DFT results

A surface Zr atom (bonded to 6 O, and to F of the adsorbate; 1.3 Å below the adsorbate-free surface's top heavy atom) beside reacted SiMe3F (split into C3H9Si (on O) and F (on Zr)) on bare monoclinic ZrO2(-111) (coverage 0.75 per nm²) was studied in HSE06 ΔSCF on r²SCAN+rVV10 geometries (remark: its lab check passed, but had no case like this; other products may be lower; less sure for a transition metal in a compound), where its Zr 3d5/2 chemical shift referenced to the substrate's own Zr 3d5/2 line equals 0.13 eV.